Computed values

Nb2Os4Si3 [Ima2, #46] by DFT (PBE) => energy of formation -0.3 eV per atom